Computed values

Compound & Case & Functional & Remark & Transition level below conduction band (+2/0) [eV] & Transition level above valence band (+2/0) [eV] \\
\hline
self-trapped holes (a peroxide at charge +2) in amorphous InGaZnO4 (cooled at 3 K/ps) & on atoms within a few Å of an O site at the top of the valence band, originally bonded to Ga at 1.86 Å, Zn at 2.01 Å, Ga at 2.08 Å, Zn at 2.16 Å & hybrid DFT (HSE06) & a learned potential made the glass; not checked against measurements, and a related check on crystals missed; one site in one model; includes a lasting rearrangement of the glass & 1.74 & 0.82 \\